First-principles data

Formula	Symmetry	Case	Method	Remark	Result
Mg4GeSiO8	F-43m	on the lattice of Mg4SnSiO8	GGA-PBE	-	computed electronic band gap 3.42 eV
Nb5O12	C2	-0.8% biaxial strain in the (100) plane	MACE-MPA-0 (machine-learned potential)	doubtful: it relaxed to a cell whose proportions differ from the given one's by over 8%	average volume per atom 16.7 Å³ per atom
antifluorite Li2Te	Fm-3m	-4.5% uniaxial strain along [001], other dimensions held	HSE06@PBE	-	computed minimum direct band gap 4.134 eV
T′-La$_2$CuO$_4$	-	-	GGA-PBE	doubtful	average DOS within approximately ±0.2 eV of the Fermi level 0.132 states/eV per atom